Simulation summary

Crystal  System  Method  Remark  Electric quadrupole coupling constant C_Q of the O-17 nucleus [MHz]
a-InGaZnO4 (cooling rate 3 K/ps)  O atom (bonded to 2 In, 1 Ga and 1 Zn; 3.23 Å from the defect) at an O vacancy (charge 0; the missing O was bonded to 1 Ga and 2 Zn; nearest metals Zn at 1.5 Å, Ga at 1.7 Å, Zn at 1.9 Å, Zn at 3.2 Å and Zn at 3.5 Å)  LAK on r²SCAN geometries  such values missed their lab check; a learned potential made the glass  2.28